Simulation summary

[GGA-PBEsol] monoclinic SrCaNBr (P2/m): Sr–neighbour distance averaged over the 3 closest atoms = 2.569 Å, Ca–neighbour distance averaged over the 3 closest atoms = 2.488 Å
[r²SCAN] Ba3Sr2N2S2 (Cm): Sr–neighbour distance averaged over the 3 closest atoms = 2.823 Å, Ba–neighbour distance averaged over the 3 closest atoms = 2.845 Å